Task: estimate the DFT (r2SCAN) result for Ti<sub>6</sub>TaZn<sub>5</sub> (space group Immm).
Answer: Ti 3d orbital occupancy per atom 3.1, occupied Ti 3d band centre relative to E<sub>F</sub> -1.28 eV, Ta 5d orbital occupancy per atom 4.5, occupied Ta 5d band centre relative to E<sub>F</sub> -1.30 eV, Zn 3d orbital occupancy per atom 9.9 and occupied Zn 3d band centre relative to E<sub>F</sub> -7.11 eV

Task: estimate the r2SCAN+rVV10 result for KSrScCl<sub>6</sub> (space group P-31c).
Answer: K 3p orbital occupancy per atom 6.0, barycentre of the filled part of the K 3p band referenced to the valence band edge E<sub>v</sub> -10.90 eV, Sc 3d orbital occupancy per atom 1.5, Cl 3p orbital occupancy per atom 5.6 and barycentre of the filled part of the Cl 3p band referenced to the valence band edge E<sub>v</sub> -1.09 eV

Q: What does r2SCAN+rVV10 give for ZnCl6 (space group P-1)?
A: The Zn 3d orbital occupancy per atom is 10, the barycentre of the filled part of the Zn 3d band referenced to the valence band edge E<sub>v</sub> is -5.43 eV, the Cl 3p orbital occupancy per atom is 5.2 and the barycentre of the filled part of the Cl 3p band referenced to the valence band edge E<sub>v</sub> is -2.38 eV.

Q: What does DFT (r2SCAN) give for Sr<sub>2</sub>Pd<sub>3</sub>Ga<sub>4</sub>Sn (space group P-4m2)?
A: The Pd 4d orbital occupancy per atom is 9.4, the occupied Pd 4d band centre relative to E<sub>F</sub> is -3.27 eV, the Ga 4s orbital occupancy per atom is 1.3, the occupied Ga 4s band centre relative to E<sub>F</sub> is -6.31 eV, the Ga 4p orbital occupancy per atom is 2.3 and the occupied Ga 4p band centre relative to E<sub>F</sub> is -2.73 eV.

Task: estimate the DFT (r2SCAN) result for Yb<sub>3</sub>Pd<sub>4</sub> (space group R-3).
Answer: Yb 5d orbital occupancy per atom 1.7, occupied Yb 5d band centre relative to E<sub>F</sub> -2.64 eV, Yb 4f orbital occupancy per atom 13.5, occupied Yb 4f band centre relative to E<sub>F</sub> -0.79 eV, Pd 4d orbital occupancy per atom 9.3 and occupied Pd 4d band centre relative to E<sub>F</sub> -3.00 eV

Task: estimate the r2SCAN+rVV10 result for LuCmTe<sub>3</sub> (space group Cmcm).
Answer: Te 5s orbital occupancy per atom 1.7, barycentre of the filled part of the Te 5s band referenced to the valence band edge E<sub>v</sub> -11.10 eV, Te 5p orbital occupancy per atom 4.5 and barycentre of the filled part of the Te 5p band referenced to the valence band edge E<sub>v</sub> -2.67 eV

Q: What does r2SCAN+rVV10 give for Rb2K2BeP2 (space group R-3m)?
A: The Rb 4p orbital occupancy per atom is 6.0, the barycentre of the filled part of the Rb 4p band referenced to the valence band edge E<sub>v</sub> is -11.71 eV, the K 3p orbital occupancy per atom is 6.0, the barycentre of the filled part of the K 3p band referenced to the valence band edge E<sub>v</sub> is -14.49 eV, the P 3p orbital occupancy per atom is 4.5 and the barycentre of the filled part of the P 3p band referenced to the valence band edge E<sub>v</sub> is -0.93 eV.

Q: What does DFT (r2SCAN) give for Ca<sub>4</sub>SnP (space group P4/mmm)?
A: The Sn 5s orbital occupancy per atom is 1.7, the occupied Sn 5s band centre relative to E<sub>F</sub> is -7.40 eV, the Sn 5p orbital occupancy per atom is 4.6, the occupied Sn 5p band centre relative to E<sub>F</sub> is -1.79 eV, the P 3p orbital occupancy per atom is 4.9 and the occupied P 3p band centre relative to E<sub>F</sub> is -3.19 eV.

Q: What does DFT (r2SCAN) give for ScPt2In (space group Fm-3m)?
A: The Sc 3d orbital occupancy per atom is 1.8, the occupied Sc 3d band centre relative to E<sub>F</sub> is -3.04 eV, the Pt 5d orbital occupancy per atom is 9.1, the occupied Pt 5d band centre relative to E<sub>F</sub> is -3.48 eV, the In 5s orbital occupancy per atom is 1.2 and the occupied In 5s band centre relative to E<sub>F</sub> is -6.74 eV.

Q: What does DFT (r2SCAN) give for BaAgRhF<sub>6</sub> (space group P312)?
A: The F 2p orbital occupancy per atom is 5.7 and the barycentre of the filled part of the F 2p band referenced to the valence band edge E<sub>v</sub> is -4.31 eV.

Q: What does DFT (r2SCAN) give for SrCa<sub>2</sub>LaPd (space group P4/mmm)?
A: The La 5d orbital occupancy per atom is 2.6, the occupied La 5d band centre relative to E<sub>F</sub> is -1.26 eV, the La 4f orbital occupancy per atom is 0.1, the occupied La 4f band centre relative to E<sub>F</sub> is -2.21 eV, the Pd 4d orbital occupancy per atom is 9.4 and the occupied Pd 4d band centre relative to E<sub>F</sub> is -3.60 eV.

Task: estimate the DFT (r2SCAN) result for Ru<sub>3</sub>B (space group Cmcm).
Answer: Ru 4d orbital occupancy per atom 7.1, occupied Ru 4d band centre relative to E<sub>F</sub> -3.40 eV, B 2p orbital occupancy per atom 2.4 and occupied B 2p band centre relative to E<sub>F</sub> -5.02 eV

Q: What does r2SCAN+rVV10 give for C<sub>11</sub>H<sub>13</sub>NO<sub>3</sub>S (space group P-1)?
A: The C 2p orbital occupancy per atom is 2.9, the barycentre of the filled part of the C 2p band referenced to the valence band edge E<sub>v</sub> is -4.87 eV, the H 1s orbital occupancy per atom is 0.7, the barycentre of the filled part of the H 1s band referenced to the valence band edge E<sub>v</sub> is -5.15 eV, the O 2p orbital occupancy per atom is 4.7 and the barycentre of the filled part of the O 2p band referenced to the valence band edge E<sub>v</sub> is -3.75 eV.

Task: estimate the DFT (r2SCAN) result for Ti4IrZn (space group P4/mmm).
Answer: Ti 3d orbital occupancy per atom 3.0, occupied Ti 3d band centre relative to E<sub>F</sub> -1.53 eV, Ir 5d orbital occupancy per atom 8.0, occupied Ir 5d band centre relative to E<sub>F</sub> -3.72 eV, Zn 3d orbital occupancy per atom 9.9 and occupied Zn 3d band centre relative to E<sub>F</sub> -7.23 eV

Q: What does DFT (r2SCAN) give for Ca3Mg3Zn (space group P21/m)?
A: The Zn 3d orbital occupancy per atom is 10 and the occupied Zn 3d band centre relative to E<sub>F</sub> is -7.16 eV.

Task: estimate the DFT (r2SCAN) result for ErCuGe (space group P6<sub>3</sub>mc).
Answer: Ge 4p orbital occupancy per atom 3.4 and occupied Ge 4p band centre relative to E<sub>F</sub> -3.06 eV

Q: What does DFT (r2SCAN) give for Fe<sub>2</sub>CoAl (space group Immm)?
A: The Fe 3d orbital occupancy per atom is 6.8, the occupied Fe 3d band centre relative to E<sub>F</sub> is -2.61 eV, the Co 3d orbital occupancy per atom is 7.9, the occupied Co 3d band centre relative to E<sub>F</sub> is -2.38 eV, the Al 3p orbital occupancy per atom is 2.6 and the occupied Al 3p band centre relative to E<sub>F</sub> is -3.95 eV.

Q: What does DFT (r2SCAN) give for V<sub>2</sub>IrSi (space group Immm)?
A: The V 3d orbital occupancy per atom is 4.0, the occupied V 3d band centre relative to E<sub>F</sub> is -2.01 eV, the Ir 5d orbital occupancy per atom is 8.0, the occupied Ir 5d band centre relative to E<sub>F</sub> is -4.27 eV, the Si 3p orbital occupancy per atom is 3.0 and the occupied Si 3p band centre relative to E<sub>F</sub> is -4.92 eV.

Task: estimate the r2SCAN+U result for Ba<sub>3</sub>GdFe<sub>2</sub>O<sub>9</sub> (space group P3m1).
Answer: Ba 5p orbital occupancy per atom 5.9, barycentre of the filled part of the Ba 5p band referenced to the valence band edge E<sub>v</sub> -11.53 eV, Gd 5d orbital occupancy per atom 1.4, barycentre of the filled part of the Gd 5d band referenced to the valence band edge E<sub>v</sub> -3.38 eV, Gd 4f orbital occupancy per atom 7.1 and barycentre of the filled part of the Gd 4f band referenced to the valence band edge E<sub>v</sub> -2.76 eV

Q: What does DFT (r2SCAN) give for USnO (space group P4/nmm)?
A: The U 6d orbital occupancy per atom is 1.8, the occupied U 6d band centre relative to E<sub>F</sub> is -4.65 eV, the U 5f orbital occupancy per atom is 3.0, the occupied U 5f band centre relative to E<sub>F</sub> is -0.89 eV, the Sn 5s orbital occupancy per atom is 1.4 and the occupied Sn 5s band centre relative to E<sub>F</sub> is -7.18 eV.

Task: estimate the r2SCAN+U result for KSrMnO<sub>4</sub> (space group P2<sub>1</sub>2<sub>1</sub>2<sub>1</sub>).
Answer: K 3p orbital occupancy per atom 6.0, barycentre of the filled part of the K 3p band referenced to the valence band edge E<sub>v</sub> -12.56 eV, Mn 3d orbital occupancy per atom 4.8, barycentre of the filled part of the Mn 3d band referenced to the valence band edge E<sub>v</sub> -4.42 eV, O 2p orbital occupancy per atom 5.0 and barycentre of the filled part of the O 2p band referenced to the valence band edge E<sub>v</sub> -2.95 eV

Q: What does r2SCAN+rVV10 give for C17H12N2O (space group P-1)?
A: The C 2p orbital occupancy per atom is 2.8, the barycentre of the filled part of the C 2p band referenced to the valence band edge E<sub>v</sub> is -4.89 eV, the H 1s orbital occupancy per atom is 0.7, the barycentre of the filled part of the H 1s band referenced to the valence band edge E<sub>v</sub> is -5.68 eV, the O 2p orbital occupancy per atom is 4.2 and the barycentre of the filled part of the O 2p band referenced to the valence band edge E<sub>v</sub> is -4.68 eV.

Task: estimate the r2SCAN+rVV10 result for InMo<sub>6</sub>Te<sub>6</sub> (space group C2/m).
Answer: In 5s orbital occupancy per atom 1.8, occupied In 5s band centre relative to E<sub>F</sub> -3.77 eV, In 5p orbital occupancy per atom 1.3, Mo 4d orbital occupancy per atom 5.2, occupied Mo 4d band centre relative to E<sub>F</sub> -2.44 eV and Te 5s orbital occupancy per atom 1.8

Task: estimate the r2SCAN+rVV10 result for GeSe (space group Cmcm).
Answer: Ge 4s orbital occupancy per atom 1.9, barycentre of the filled part of the Ge 4s band referenced to the valence band edge E<sub>v</sub> -7.18 eV, Ge 4p orbital occupancy per atom 1.9, Se 4p orbital occupancy per atom 4.3 and barycentre of the filled part of the Se 4p band referenced to the valence band edge E<sub>v</sub> -3.33 eV

Q: What does DFT (r2SCAN) give for SrRu<sub>2</sub>Al<sub>2</sub>B (space group P4/mmm)?
A: The Ru 4d orbital occupancy per atom is 7.5, the occupied Ru 4d band centre relative to E<sub>F</sub> is -2.61 eV, the Al 3p orbital occupancy per atom is 2.1, the occupied Al 3p band centre relative to E<sub>F</sub> is -2.65 eV, the B 2p orbital occupancy per atom is 2.3 and the occupied B 2p band centre relative to E<sub>F</sub> is -3.54 eV.

Q: What does DFT (r2SCAN) give for YCuP<sub>2</sub> (space group Fmm2)?
A: The Y 4d orbital occupancy per atom is 2.1, the Cu 3d orbital occupancy per atom is 9.7, the occupied Cu 3d band centre relative to E<sub>F</sub> is -3.38 eV, the P 3p orbital occupancy per atom is 3.8 and the occupied P 3p band centre relative to E<sub>F</sub> is -3.66 eV.

Task: estimate the DFT (r2SCAN) result for Ta3Mo5 (space group Immm).
Answer: Ta 5d orbital occupancy per atom 3.9, occupied Ta 5d band centre relative to E<sub>F</sub> -2.24 eV, Mo 4d orbital occupancy per atom 5.3 and occupied Mo 4d band centre relative to E<sub>F</sub> -2.29 eV

Q: What does r2SCAN+rVV10 give for C<sub>13</sub>H<sub>14</sub>O<sub>3</sub>S (space group P-1)?
A: The S 3p orbital occupancy per atom is 4.0 and the barycentre of the filled part of the S 3p band referenced to the valence band edge E<sub>v</sub> is -2.47 eV.

Q: What does DFT (r2SCAN) give for MoCoAs (space group Pnma)?
A: The As 4p orbital occupancy per atom is 3.6 and the occupied As 4p band centre relative to E<sub>F</sub> is -5.67 eV.

Q: What does DFT (r2SCAN) give for Bi<sub>10</sub>O<sub>12</sub>(SeO<sub>4</sub>)<sub>3</sub> (space group C2)?
A: The Bi 6s orbital occupancy per atom is 1.8, the barycentre of the filled part of the Bi 6s band referenced to the valence band edge E<sub>v</sub> is -7.92 eV, the Bi 6p orbital occupancy per atom is 1.3, the barycentre of the filled part of the Bi 6p band referenced to the valence band edge E<sub>v</sub> is -3.25 eV, the Se 4p orbital occupancy per atom is 1.4 and the barycentre of the filled part of the Se 4p band referenced to the valence band edge E<sub>v</sub> is -5.97 eV.

Task: estimate the DFT (r2SCAN) result for Hf3Pd12Bi (space group P4/mmm).
Answer: Hf 5d orbital occupancy per atom 2.7, occupied Hf 5d band centre relative to E<sub>F</sub> -3.70 eV, Pd 4d orbital occupancy per atom 9.3, occupied Pd 4d band centre relative to E<sub>F</sub> -3.53 eV, Bi 6s orbital occupancy per atom 1.7 and occupied Bi 6s band centre relative to E<sub>F</sub> -11.52 eV

Q: What does r2SCAN+rVV10 give for Sb<sub>2</sub>As (space group C2/m)?
A: The Sb 5s orbital occupancy per atom is 1.8, the occupied Sb 5s band centre relative to E<sub>F</sub> is -9.25 eV, the Sb 5p orbital occupancy per atom is 3.1, the occupied Sb 5p band centre relative to E<sub>F</sub> is -3.48 eV, the As 4s orbital occupancy per atom is 1.8 and the occupied As 4s band centre relative to E<sub>F</sub> is -10.87 eV.